DFT results

compound, symmetry, case, method, result
GaInS3, "Cm, No. 8", +1.5% biaxial strain in the (010) plane, PET-MAD-S 1.6+D3(BJ) (machine-learned potential), "energy relative to the unstrained cell 3.612 meV/atom; mean in-plane stress, positive in tension 1.768 GPa"
GaInN2, "Cm, No. 8", +3% uniaxial strain along [100], PBE, "energy relative to the unstrained cell 7.076 meV/atom; uniaxial stress, positive in tension 5.547 GPa"